Relaxed structures from a DFT study of interstitial Cu inside the layer in free-standing monolayer 1T-PtSe2

They can include metastable forms and reference structures, such as a clean host or a free molecule. Learned potentials proposed many of the starting structures, and made any amorphous part.

A slab (CuPt25Se50, charge +2, net moment 1 μB), relaxed in r2SCAN+rVV10:
76
Lattice="18.4222 0 0 -9.2111 15.9541 0 0 0 19" pbc="T T F"
Se 16.388 1.308 7.919
Se 9.325 13.535 7.914
Se 1.925 1.115 8
Se 5.569 13.852 8.115
Pt 9.096 15.886 8.058
Se 5.47 1.042 8.207
Se 9.196 1.048 8.188
Se 12.907 1.071 8.158
Se -0.011 4.247 8.219
Se 3.637 4.217 8.207
Se 7.337 4.236 8.188
Se 11.047 4.252 8.178
Se 14.744 4.265 8.189
Se -1.829 7.45 8.235
Se 1.822 7.442 8.217
Se 5.505 7.44 8.187
Se 9.205 7.441 8.177
Se 12.905 7.451 8.202
Se -3.674 10.646 8.235
Se 0.002 10.638 8.218
Se 3.683 10.641 8.177
Se 7.38 10.642 8.155
Se 11.066 10.635 8.187
Se -5.54 13.822 8.218
Se -1.855 13.813 8.217
Se 1.845 13.825 8.178
Pt 14.798 0.038 9.445
Pt 7.432 12.797 9.443
Pt 11.064 0.004 9.497
Pt 5.496 3.174 9.527
Pt 9.198 3.185 9.502
Pt 12.896 3.19 9.5
Pt -3.682 6.383 9.54
Pt 3.671 6.367 9.523
Pt 7.357 6.374 9.502
Pt 11.048 6.379 9.507
Pt -5.525 9.575 9.539
Pt 1.854 9.579 9.529
Pt 5.536 9.581 9.496
Pt 9.21 9.573 9.498
Pt -7.373 12.767 9.55
Pt 0.011 12.772 9.529
Pt 3.724 12.787 9.473
Pt -1.862 15.951 9.523
Pt 1.793 3.139 9.555
Pt -1.841 3.187 9.553
Pt 0 6.373 9.565
Pt -1.835 9.578 9.556
Pt -3.693 12.769 9.564
Pt -5.598 15.939 9.553
Cu 0.111 0.069 10.697
Se 7.357 2.13 10.839
Se 11.053 2.132 10.82
Se 14.732 2.117 10.844
Se 5.522 5.307 10.838
Se 9.201 5.313 10.824
Se 12.883 5.309 10.839
Se 3.707 8.509 10.836
Se 7.372 8.507 10.819
Se 11.038 8.503 10.838
Se 1.892 11.729 10.83
Se 5.589 11.742 10.779
Se 9.199 11.7 10.842
Se 0.01 14.911 10.836
Se 3.752 14.923 10.78
Se 3.65 2.108 10.876
Se -1.856 5.32 10.887
Se 1.852 5.286 10.859
Se -3.686 8.509 10.877
Se 0.02 8.514 10.875
Se -5.534 11.689 10.885
Se -1.829 11.715 10.874
Se 7.302 14.85 10.9
Se -3.71 14.917 10.857
Se -0.041 2.377 11.086
Se -7.178 14.732 11.082

A slab (CuPt25Se50, net moment 1 μB), relaxed in r2SCAN+rVV10:
76
Lattice="18.4222 0 0 -9.2111 15.9541 0 0 0 19" pbc="T T F"
Se 2.178 1.082 7.994
Se 16.208 1.102 7.969
Se 9.217 13.795 8.03
Pt -0.022 0.218 8.069
Se -0.001 4.205 8.129
Se 7.38 10.688 8.149
Se 3.715 4.227 8.153
Se 7.383 4.242 8.216
Se 11.043 4.244 8.222
Se 14.711 4.232 8.168
Se -1.847 7.441 8.16
Se 1.841 7.44 8.151
Se 5.542 7.452 8.153
Se 9.215 7.464 8.179
Se 12.884 7.456 8.171
Se -0.004 10.647 8.214
Se -3.681 10.662 8.209
Se 3.675 10.66 8.193
Se 11.047 10.696 8.166
Se -5.504 13.859 8.244
Se 5.497 13.859 8.228
Se 5.563 1.036 8.265
Se 9.209 1.047 8.283
Se 12.85 1.04 8.264
Se -1.838 13.831 8.286
Se 1.83 13.832 8.281
Pt 1.85 3.145 9.46
Pt 16.579 3.139 9.466
Pt 5.533 3.189 9.538
Pt 12.89 3.189 9.545
Pt 0 6.346 9.459
Pt 3.691 6.374 9.467
Pt 7.374 6.395 9.503
Pt 11.049 6.396 9.512
Pt 14.733 6.373 9.484
Pt -5.54 9.596 9.499
Pt -1.846 9.558 9.514
Pt 1.843 9.557 9.506
Pt 5.538 9.591 9.48
Pt 9.21 9.613 9.485
Pt -7.393 12.84 9.515
Pt 7.385 12.832 9.496
Pt 9.211 3.195 9.57
Pt -0.002 12.746 9.59
Pt -3.69 12.762 9.581
Pt 3.685 12.759 9.568
Pt -1.836 15.944 9.623
Pt 1.83 15.943 9.622
Pt 5.497 15.948 9.593
Pt -5.509 15.95 9.602
Cu -0.033 0.066 10.746
Se -1.844 5.278 10.776
Se 1.852 5.285 10.768
Se 5.523 5.337 10.819
Se 12.899 5.335 10.833
Se -3.698 8.496 10.819
Se 0.001 8.46 10.81
Se 3.7 8.495 10.803
Se 7.375 8.535 10.802
Se 11.04 8.536 10.814
Se -5.567 11.702 10.849
Se 5.564 11.695 10.827
Se 9.203 11.749 10.811
Se 3.669 2.15 10.864
Se 7.363 2.147 10.907
Se 11.057 2.145 10.909
Se 14.754 2.141 10.866
Se 9.209 5.348 10.852
Se -1.852 11.658 10.886
Se 1.852 11.657 10.879
Se 3.678 14.861 10.944
Se 0.015 2.374 10.986
Se -7.233 14.81 11.031
Se 7.209 14.781 11.029
Se -3.681 14.867 10.952
Se -0.002 14.858 10.954

A slab (CuPt25Se50, net moment 1 μB), relaxed in r2SCAN+rVV10:
76
Lattice="18.4222 0 0 -9.2111 15.9541 0 0 0 19" pbc="T T F"
Se 16.548 1.084 8.025
Se 2.039 1.358 7.979
Se 9.055 13.507 7.976
Se -5.573 13.855 8.127
Pt -9.027 15.847 8.06
Se 12.943 1.048 8.153
Se 5.516 1.105 8.158
Se 9.222 1.075 8.16
Se 11.065 4.249 8.177
Se 14.778 4.223 8.155
Se 0.037 4.264 8.233
Se 7.361 4.275 8.217
Se -1.822 7.442 8.2
Se 9.191 7.444 8.217
Se 12.893 7.433 8.162
Se -3.694 10.64 8.155
Se 0.005 10.634 8.212
Se 11.014 10.627 8.159
Se -1.849 13.834 8.154
Se 1.856 13.812 8.198
Se 5.537 13.791 8.231
Se 3.679 4.305 8.262
Se 1.847 7.453 8.281
Se 5.509 7.456 8.281
Se 3.68 10.629 8.281
Se 7.323 10.616 8.261
Pt 3.641 0.032 9.46
Pt 7.361 0.013 9.473
Pt 11.074 0.004 9.486
Pt -1.793 3.14 9.502
Pt 5.524 3.2 9.539
Pt 9.222 3.192 9.505
Pt 12.926 3.174 9.483
Pt 11.059 6.374 9.506
Pt 14.746 6.364 9.488
Pt -1.86 9.581 9.509
Pt 9.202 9.572 9.54
Pt 12.882 9.575 9.475
Pt -3.719 12.784 9.458
Pt -0.016 12.776 9.508
Pt 11.005 12.789 9.461
Pt 5.595 15.939 9.5
Pt 1.846 3.216 9.594
Pt -0.007 6.383 9.572
Pt 3.676 6.398 9.62
Pt 7.368 6.383 9.568
Pt 1.823 9.584 9.587
Pt 5.509 9.573 9.619
Pt 7.349 12.749 9.593
Pt 3.68 12.77 9.571
Cu -9.157 15.92 10.74
Se 7.379 2.119 10.824
Se 11.078 2.126 10.806
Se 14.776 2.105 10.808
Se -1.866 5.287 10.837
Se 12.91 5.299 10.807
Se -3.707 8.506 10.81
Se 11.067 8.507 10.825
Se -5.566 11.717 10.77
Se -1.888 11.728 10.809
Se -3.717 14.918 10.77
Se -0.008 14.914 10.808
Se 3.7 14.929 10.834
Se 3.689 2.108 10.862
Se 1.818 5.338 10.945
Se 5.536 5.308 10.906
Se 9.233 5.307 10.851
Se -0.045 8.524 10.88
Se 7.383 8.507 10.906
Se 1.807 11.733 10.879
Se 5.497 11.712 10.944
Se 9.23 11.709 10.862
Se -0.012 2.303 11.024
Se 3.653 8.528 10.951
Se -7.155 14.77 10.986
Se 7.208 14.814 11.024

A slab (CuPt25Se50, net moment 1 μB), relaxed in r2SCAN+rVV10:
76
Lattice="18.4222 0 0 -9.2111 15.9541 0 0 0 19" pbc="T T F"
Se 2.006 1.45 7.932
Se 8.96 13.494 7.931
Se -5.566 13.852 7.939
Se 5.573 1.128 8.044
Se -3.69 10.623 8.042
Se 11.023 10.566 8.044
Se -1.833 13.841 8.042
Se 12.974 1.028 8.112
Se 16.622 1.041 8.067
Se 9.249 1.064 8.085
Se 11.105 4.226 8.106
Se 14.809 4.207 8.112
Se 7.405 4.27 8.118
Se -1.811 7.441 8.133
Se 9.217 7.408 8.118
Se 12.915 7.415 8.085
Se 0.007 10.634 8.132
Se 1.864 13.805 8.133
Se 0.054 4.296 8.2
Se 3.712 4.333 8.166
Se 5.533 7.443 8.175
Se 1.851 7.463 8.212
Se 3.675 10.622 8.212
Se 7.316 10.576 8.165
Se 5.52 13.762 8.199
Pt -8.891 15.771 8.35
Pt 3.674 0.083 9.265
Pt 10.977 12.734 9.264
Pt -3.723 12.787 9.314
Pt 7.372 0.014 9.377
Pt 5.56 3.214 9.435
Pt 9.251 3.181 9.426
Pt 12.955 3.158 9.434
Pt -3.661 6.361 9.425
Pt 11.083 6.355 9.426
Pt 9.21 9.534 9.434
Pt -1.863 9.588 9.424
Pt 12.887 9.566 9.377
Pt -0.022 12.776 9.424
Pt 1.874 15.947 9.425
Pt -1.763 3.157 9.473
Pt 1.893 3.292 9.546
Pt 0.003 6.409 9.523
Pt 3.699 6.417 9.533
Pt 7.391 6.371 9.473
Pt 5.505 9.545 9.533
Pt 1.82 9.587 9.521
Pt 3.664 12.75 9.523
Pt 7.308 12.671 9.546
Pt 5.597 15.906 9.473
Se -7.535 14.988 10.345
Se -5.573 11.75 10.629
Se -3.749 14.908 10.629
Se 3.736 2.112 10.744
Se 7.397 2.117 10.735
Se 11.095 2.115 10.746
Se 12.928 5.291 10.746
Se -3.706 8.514 10.728
Se 11.078 8.492 10.734
Se -1.915 11.744 10.701
Se 9.251 11.665 10.744
Se -0.013 14.91 10.728
Se 14.806 2.09 10.769
Se -1.859 5.303 10.784
Se 5.557 5.312 10.812
Se 9.253 5.296 10.768
Se 7.391 8.488 10.812
Se -0.053 8.55 10.819
Se 1.782 11.728 10.819
Se 3.691 14.915 10.784
Cu 18.072 0.204 10.897
Se 1.857 5.402 10.898
Se 3.657 8.527 10.876
Se 5.463 11.648 10.898
Se 0.055 2.46 11.069
Se 7.11 14.68 11.068

A slab (CuPt25Se50, net moment 3 μB), relaxed in r2SCAN+rVV10:
76
Lattice="18.4222 0 0 -9.2111 15.9541 0 0 0 19" pbc="T T F"
Pt 9.161 15.925 7.929
Se 16.352 1.238 8.029
Se 9.249 13.544 8.031
Se 2.009 1.158 8.113
Se 14.715 4.273 8.233
Se 12.886 7.439 8.248
Se 11.058 10.607 8.233
Se 5.511 1.055 8.306
Se 9.206 1.055 8.295
Se 12.892 1.058 8.266
Se 3.668 4.244 8.307
Se 7.347 4.241 8.3
Se 11.032 4.246 8.267
Se 0.006 4.257 8.276
Se 1.846 7.447 8.294
Se 5.517 7.444 8.296
Se 9.193 7.431 8.267
Se -1.834 7.451 8.273
Se -3.675 10.639 8.273
Se 0.012 10.642 8.284
Se 3.695 10.643 8.285
Se 7.364 10.636 8.268
Se -5.52 13.829 8.275
Se -1.838 13.827 8.294
Se 1.854 13.831 8.285
Se 5.56 13.845 8.256
Pt 11.065 0.001 9.611
Pt 14.778 0.025 9.567
Pt 1.814 3.175 9.626
Pt 5.508 3.179 9.632
Pt 9.202 3.185 9.612
Pt 12.891 3.194 9.578
Pt 16.566 3.206 9.566
Pt -3.69 6.388 9.581
Pt -0.002 6.383 9.609
Pt 3.677 6.378 9.625
Pt 7.36 6.376 9.612
Pt 11.045 6.376 9.584
Pt -5.523 9.564 9.581
Pt -1.835 9.575 9.601
Pt 1.852 9.58 9.612
Pt 5.534 9.581 9.612
Pt 9.212 9.566 9.579
Pt 11.062 12.742 9.567
Pt -3.683 12.76 9.61
Pt 0.012 12.767 9.612
Pt 3.712 12.778 9.596
Pt 7.412 12.786 9.568
Pt -5.552 15.936 9.625
Pt -1.848 15.948 9.625
Cu 0.154 0.086 10.529
Se 7.362 2.122 10.948
Se 11.061 2.133 10.924
Se 14.742 2.141 10.897
Se -1.86 5.33 10.917
Se 1.829 5.315 10.944
Se 5.519 5.314 10.948
Se 9.21 5.317 10.927
Se 12.893 5.319 10.901
Se -3.682 8.51 10.919
Se 0.004 8.513 10.931
Se 3.689 8.517 10.943
Se 7.378 8.512 10.924
Se 11.054 8.505 10.901
Se -5.524 11.677 10.917
Se -1.836 11.699 10.932
Se 1.869 11.714 10.927
Se 5.56 11.73 10.918
Se 9.226 11.696 10.898
Se -3.692 14.88 10.944
Se 0.01 14.889 10.943
Se 3.727 14.903 10.918
Se 3.654 2.108 10.953
Se 7.338 14.874 10.964
Se -0.072 2.345 11.069
Se -7.21 14.717 11.071

A slab (CuPt25Se50, charge +1), relaxed in r2SCAN+rVV10:
76
Lattice="18.4222 0 0 -9.2111 15.9541 0 0 0 19" pbc="T T F"
Se 2.046 1.2 7.97
Se 16.378 1.183 7.976
Se 9.198 13.584 7.969
Pt -9.206 15.952 7.982
Se 5.506 1.066 8.196
Se 9.209 1.06 8.21
Se 12.912 1.063 8.199
Se -0.002 4.235 8.207
Se 3.67 4.25 8.205
Se 14.748 4.243 8.2
Se 7.359 4.256 8.212
Se 11.057 4.254 8.209
Se -1.834 7.444 8.225
Se 1.83 7.446 8.232
Se 5.515 7.453 8.221
Se 9.206 7.454 8.211
Se 12.899 7.45 8.21
Se -3.686 10.648 8.218
Se -0.001 10.638 8.227
Se 3.679 10.648 8.231
Se 7.367 10.654 8.204
Se 11.043 10.654 8.195
Se -5.554 13.845 8.195
Se -1.852 13.824 8.218
Se 1.848 13.823 8.224
Se 5.545 13.841 8.206
Pt 3.633 0.012 9.528
Pt 7.354 0.004 9.531
Pt 11.062 0.003 9.535
Pt 14.783 0.009 9.534
Pt 16.596 3.15 9.535
Pt 1.822 3.153 9.538
Pt 5.512 3.188 9.532
Pt 9.209 3.192 9.531
Pt 12.906 3.187 9.53
Pt -3.682 6.375 9.536
Pt 3.675 6.376 9.546
Pt 7.364 6.386 9.537
Pt 11.052 6.385 9.531
Pt -5.536 9.585 9.531
Pt -1.848 9.575 9.546
Pt 5.528 9.585 9.545
Pt 9.208 9.589 9.531
Pt -3.709 12.779 9.538
Pt -0.004 12.77 9.545
Pt 7.393 12.803 9.537
Pt 11.019 12.803 9.527
Pt -0.004 6.363 9.552
Pt 1.84 9.575 9.554
Pt 3.701 12.778 9.551
Cu 0.002 0.002 10.735
Se -5.563 11.718 10.848
Se -3.718 14.915 10.848
Se 3.668 2.12 10.871
Se 7.359 2.132 10.852
Se 11.058 2.133 10.852
Se 14.75 2.122 10.871
Se -1.851 5.286 10.859
Se 1.841 5.288 10.866
Se 5.524 5.312 10.86
Se 9.21 5.32 10.855
Se 12.894 5.313 10.852
Se -3.696 8.509 10.863
Se -0.007 8.5 10.872
Se 3.686 8.51 10.875
Se 7.374 8.517 10.859
Se 11.045 8.517 10.851
Se -1.862 11.713 10.863
Se 1.849 11.713 10.871
Se 5.554 11.718 10.864
Se 9.211 11.719 10.87
Se -0.005 14.902 10.862
Se 3.71 14.916 10.858
Se -0.003 2.331 11.031
Se -7.195 14.791 11.027
Se 7.194 14.794 11.031

A slab (CuPt25Se50, charge +1), relaxed in HSE06:
76
Lattice="18.4601 0 0 -9.23 15.9869 0 0 0 19" pbc="T T F"
Se 16.527 1.124 8.009
Se 2.043 1.283 7.976
Se 9.146 13.561 7.969
Pt -9.133 15.923 8.02
Se 5.526 1.089 8.174
Se 9.238 1.068 8.185
Se 12.962 1.061 8.181
Se 0.014 4.249 8.247
Se 14.796 4.233 8.187
Se 7.367 4.276 8.218
Se 11.083 4.261 8.193
Se -1.823 7.454 8.231
Se 9.213 7.47 8.22
Se 12.927 7.455 8.192
Se -3.686 10.659 8.198
Se 0.008 10.653 8.241
Se 11.053 10.657 8.179
Se -1.845 13.849 8.193
Se 1.863 13.84 8.224
Se -5.562 13.869 8.16
Se 5.558 13.851 8.24
Se 3.666 4.269 8.251
Se 1.838 7.46 8.28
Se 5.515 7.474 8.268
Se 3.689 10.665 8.278
Se 7.367 10.676 8.25
Pt 3.66 0.015 9.469
Pt 7.378 0.006 9.48
Pt 11.092 0.006 9.492
Pt 14.815 0 9.52
Pt -1.821 3.157 9.528
Pt 5.527 3.195 9.522
Pt 9.231 3.2 9.495
Pt 12.937 3.19 9.492
Pt 7.378 6.399 9.538
Pt 11.076 6.394 9.498
Pt 14.773 6.379 9.5
Pt -1.853 9.593 9.524
Pt 9.227 9.604 9.524
Pt 12.915 9.596 9.487
Pt -3.713 12.803 9.483
Pt -0.004 12.797 9.52
Pt 11.048 12.811 9.472
Pt 1.824 3.172 9.575
Pt -0.006 6.38 9.567
Pt 3.679 6.39 9.578
Pt 1.841 9.596 9.57
Pt 5.536 9.606 9.577
Pt 3.702 12.804 9.56
Pt 7.395 12.82 9.57
Se 3.69 2.103 10.838
Se 7.385 2.128 10.795
Se 11.084 2.136 10.787
Se 14.777 2.124 10.82
Se -1.87 5.292 10.823
Se 5.543 5.315 10.849
Se 9.238 5.324 10.809
Se 12.922 5.319 10.791
Se -3.71 8.52 10.803
Se 11.08 8.528 10.8
Se -5.577 11.742 10.766
Se -1.875 11.743 10.808
Se 9.253 11.742 10.839
Se -3.724 14.95 10.762
Se -0.003 14.943 10.796
Se 3.712 14.963 10.814
Cu -9.177 15.947 10.842
Se 1.832 5.307 10.886
Se -0.022 8.525 10.856
Se 3.686 8.531 10.885
Se 7.398 8.531 10.85
Se 1.838 11.747 10.852
Se 5.55 11.75 10.882
Se -0.031 2.351 11.031
Se -7.145 14.788 10.991
Se 7.171 14.839 11.028

A slab (CuPt25Se50, net moment 1 μB), relaxed in HSE06:
76
Lattice="18.4601 0 0 -9.23 15.9869 0 0 0 19" pbc="T T F"
Se 16.637 1.053 8.04
Se 2.043 1.394 7.993
Se 9.044 13.519 7.993
Se 12.982 1.042 8.14
Se 5.53 1.115 8.149
Se 9.246 1.077 8.144
Se 14.822 4.224 8.143
Se 12.923 7.443 8.148
Se -3.695 10.656 8.145
Se -5.578 13.879 8.113
Se -1.846 13.859 8.143
Pt -8.986 15.845 8.08
Se 7.374 4.288 8.216
Se 11.091 4.256 8.16
Se -1.815 7.455 8.2
Se 9.206 7.459 8.218
Se 11.031 10.643 8.154
Se 0.013 10.65 8.221
Se 1.866 13.831 8.198
Se 5.548 13.803 8.25
Se 0.051 4.279 8.252
Se 3.679 4.319 8.289
Se 1.855 7.469 8.308
Se 5.517 7.474 8.305
Se 3.689 10.645 8.307
Se 7.33 10.641 8.29
Pt 3.665 0.033 9.425
Pt 7.382 0.013 9.436
Pt 12.958 3.177 9.443
Pt 12.911 9.589 9.44
Pt -3.72 12.807 9.423
Pt 11.034 12.8 9.428
Pt 11.101 0.003 9.45
Pt -1.79 3.149 9.479
Pt 5.54 3.208 9.523
Pt 9.245 3.197 9.47
Pt 11.085 6.384 9.472
Pt 14.779 6.372 9.454
Pt -1.862 9.598 9.487
Pt 9.222 9.587 9.526
Pt -0.013 12.801 9.485
Pt 5.605 15.963 9.477
Pt 1.854 3.235 9.603
Pt -0.006 6.399 9.567
Pt 3.685 6.413 9.627
Pt 7.386 6.395 9.555
Pt 1.827 9.603 9.589
Pt 5.519 9.59 9.627
Pt 3.684 12.793 9.565
Pt 7.354 12.765 9.603
Se 11.106 2.13 10.744
Se 14.806 2.109 10.75
Se 12.939 5.304 10.746
Se -5.573 11.737 10.712
Se -3.718 14.947 10.709
Se 3.709 2.103 10.824
Se 7.404 2.119 10.771
Se -1.876 5.289 10.789
Se 9.261 5.312 10.8
Se -3.717 8.516 10.755
Se 11.097 8.517 10.774
Se 9.262 11.727 10.826
Se -1.893 11.751 10.76
Se -0.003 14.949 10.751
Se 3.709 14.968 10.786
Cu -9.155 15.935 10.774
Se 5.556 5.314 10.878
Se 1.819 5.358 10.936
Se -0.053 8.544 10.852
Se 3.659 8.546 10.937
Se 7.406 8.519 10.879
Se 5.498 11.734 10.935
Se 1.804 11.761 10.851
Se -0.025 2.325 11.006
Se -7.126 14.778 10.953
Se 7.195 14.847 11.007

A slab (CuPt25Se50, net moment 3 μB), relaxed in HSE06:
76
Lattice="18.4601 0 0 -9.23 15.9869 0 0 0 19" pbc="T T F"
Pt 9.202 15.971 7.895
Se 16.386 1.22 8.123
Se 9.25 13.582 8.125
Se 2.026 1.169 8.213
Se 12.921 1.055 8.348
Se 0.009 4.272 8.349
Se 11.052 4.252 8.338
Se 14.741 4.278 8.298
Se 9.208 7.446 8.338
Se -1.837 7.469 8.342
Se 12.909 7.453 8.312
Se 11.076 10.627 8.298
Se -3.68 10.661 8.343
Se 7.375 10.664 8.349
Se 5.525 1.058 8.386
Se 9.227 1.055 8.376
Se 3.679 4.256 8.385
Se 7.362 4.25 8.376
Se 1.851 7.468 8.374
Se 5.527 7.463 8.376
Se 0.013 10.666 8.366
Se 3.7 10.668 8.374
Se -5.526 13.858 8.35
Se -1.838 13.856 8.375
Se 1.858 13.857 8.374
Se 5.563 13.869 8.351
Pt 14.801 0.02 9.636
Pt 12.915 3.2 9.629
Pt 16.594 3.223 9.61
Pt 11.066 6.389 9.629
Pt 14.76 6.402 9.622
Pt 9.229 9.585 9.629
Pt 12.924 9.581 9.623
Pt 7.418 12.809 9.637
Pt 11.088 12.759 9.611
Pt 11.087 0 9.674
Pt 1.82 3.196 9.684
Pt 5.521 3.187 9.69
Pt 9.221 3.192 9.666
Pt -0.003 6.4 9.661
Pt 3.685 6.395 9.684
Pt 7.374 6.39 9.666
Pt -1.841 9.595 9.654
Pt 1.854 9.6 9.675
Pt 5.544 9.602 9.674
Pt -3.689 12.783 9.662
Pt 0.011 12.792 9.675
Pt 3.716 12.803 9.668
Pt -5.552 15.965 9.685
Pt -1.85 15.98 9.684
Cu 0.162 0.092 10.563
Se 14.771 2.153 10.928
Se -1.869 5.338 10.936
Se 12.919 5.333 10.923
Se -3.695 8.525 10.941
Se 11.077 8.522 10.923
Se -5.542 11.699 10.936
Se 9.25 11.716 10.929
Se 3.665 2.116 10.991
Se 7.379 2.128 10.983
Se 11.084 2.14 10.959
Se 1.83 5.329 10.978
Se 5.532 5.327 10.983
Se 9.231 5.33 10.956
Se -0.001 8.53 10.967
Se 3.696 8.534 10.983
Se 7.396 8.529 10.958
Se -1.843 11.72 10.967
Se 1.867 11.736 10.974
Se 5.572 11.751 10.965
Se -3.7 14.907 10.979
Se 0.009 14.921 10.983
Se 3.733 14.937 10.965
Se 7.34 14.897 11.022
Se -0.083 2.376 11.103
Se -7.212 14.727 11.105

A slab (CuPt25Se50, charge -1), relaxed in r2SCAN+rVV10:
76
Lattice="18.4222 0 0 -9.2111 15.9541 0 0 0 19" pbc="T T F"
Se 2.218 1.058 7.985
Se 16.202 1.059 7.983
Se 9.212 13.835 8.049
Pt -0.002 0.268 8.122
Se 0 4.181 8.112
Se 3.725 4.228 8.14
Se 14.696 4.229 8.14
Se -1.847 7.427 8.134
Se 1.847 7.427 8.134
Se 5.601 1.054 8.23
Se 12.82 1.054 8.23
Se 7.388 4.262 8.206
Se 11.034 4.262 8.206
Se 5.546 7.457 8.151
Se 9.211 7.48 8.179
Se 12.876 7.457 8.151
Se 0 10.637 8.189
Se -3.678 10.653 8.184
Se 3.678 10.653 8.183
Se 7.379 10.698 8.15
Se 11.043 10.698 8.151
Se -5.48 13.857 8.225
Se 5.48 13.858 8.224
Se 9.211 1.067 8.252
Se -1.825 13.831 8.259
Se 1.825 13.831 8.258
Pt 1.852 3.122 9.441
Pt 16.57 3.122 9.44
Pt 0 6.33 9.434
Pt 5.544 3.194 9.523
Pt 12.878 3.194 9.523
Pt 3.691 6.367 9.459
Pt 7.375 6.408 9.503
Pt 11.047 6.408 9.503
Pt 14.732 6.367 9.459
Pt -1.842 9.546 9.487
Pt 1.843 9.546 9.487
Pt -5.537 9.598 9.479
Pt 5.537 9.599 9.479
Pt 9.211 9.631 9.485
Pt -7.38 12.855 9.488
Pt 7.38 12.855 9.488
Pt 9.211 3.205 9.554
Pt 0 12.737 9.567
Pt -3.673 12.755 9.556
Pt 3.673 12.755 9.555
Pt -5.446 15.946 9.577
Pt -1.816 15.944 9.596
Pt 1.815 15.944 9.596
Pt 5.446 15.947 9.576
Se 3.686 2.141 10.836
Se 14.736 2.141 10.835
Se -1.845 5.267 10.75
Se 1.845 5.267 10.75
Se 5.522 5.339 10.814
Se 12.9 5.339 10.814
Se 9.211 5.355 10.848
Se 0 8.446 10.785
Se -3.694 8.491 10.795
Se 3.694 8.492 10.795
Se 7.376 8.551 10.805
Se 11.046 8.551 10.805
Se -5.555 11.705 10.825
Se 5.555 11.705 10.824
Se 9.211 11.783 10.791
Cu 9.211 15.936 10.777
Se 7.372 2.143 10.889
Se 11.05 2.143 10.888
Se 0 2.312 10.928
Se -1.844 11.643 10.862
Se 1.844 11.644 10.862
Se 0 14.847 10.933
Se -3.641 14.855 10.932
Se 3.641 14.855 10.931
Se -7.174 14.829 11.017
Se 7.174 14.829 11.017

A slab (CuPt25Se50, charge -1, net moment 2 μB), relaxed in r2SCAN+rVV10:
76
Lattice="18.4222 0 0 -9.2111 15.9541 0 0 0 19" pbc="T T F"
Pt 18.419 0 7.996
Se 2.055 1.188 8.023
Se 16.362 1.193 8.022
Se 9.212 13.577 8.022
Se 5.534 1.072 8.215
Se 9.21 1.073 8.228
Se 12.886 1.073 8.215
Se -0.001 4.239 8.228
Se 3.694 4.259 8.215
Se 7.372 4.258 8.237
Se 11.049 4.258 8.238
Se 14.727 4.26 8.217
Se -1.844 7.441 8.23
Se 1.842 7.441 8.229
Se 5.533 7.443 8.227
Se 9.211 7.442 8.238
Se 12.889 7.443 8.23
Se -3.69 10.639 8.23
Se -0.001 10.637 8.222
Se 3.689 10.639 8.228
Se 7.371 10.626 8.215
Se 11.051 10.627 8.217
Se -5.542 13.836 8.227
Se -1.847 13.832 8.228
Se 1.845 13.832 8.228
Se 5.54 13.837 8.225
Pt 3.667 0.006 9.541
Pt 14.753 0.007 9.54
Pt 1.838 3.175 9.541
Pt 16.584 3.176 9.543
Pt -1.843 9.574 9.549
Pt 1.842 9.574 9.548
Pt -0.001 12.765 9.548
Pt 3.693 12.77 9.55
Pt 7.381 12.776 9.54
Pt 11.04 12.777 9.542
Pt 7.365 0.001 9.553
Pt 11.055 0.001 9.553
Pt 5.522 3.19 9.552
Pt 9.211 3.192 9.562
Pt 12.899 3.19 9.553
Pt -3.683 6.381 9.556
Pt 0 6.373 9.552
Pt 3.682 6.381 9.553
Pt 7.368 6.383 9.562
Pt 11.053 6.383 9.563
Pt -5.528 9.577 9.555
Pt 5.527 9.576 9.553
Pt 9.211 9.579 9.552
Pt -3.694 12.77 9.552
Cu 18.419 0 10.699
Se 3.671 2.121 10.866
Se 7.363 2.124 10.879
Se 11.058 2.123 10.879
Se 14.749 2.121 10.867
Se -1.84 5.316 10.879
Se 1.84 5.315 10.877
Se 5.519 5.317 10.879
Se 9.21 5.319 10.89
Se 12.902 5.317 10.88
Se -3.678 8.515 10.884
Se 0 8.507 10.872
Se 3.677 8.514 10.882
Se 7.366 8.517 10.878
Se 11.054 8.517 10.88
Se -5.529 11.706 10.878
Se -1.845 11.703 10.871
Se 1.845 11.703 10.87
Se 5.528 11.705 10.875
Se 9.21 11.715 10.866
Se -3.69 14.892 10.877
Se -0.001 14.884 10.882
Se 3.689 14.892 10.875
Se 0.001 2.314 11.004
Se -7.209 14.8 11.004
Se 7.206 14.798 11.004
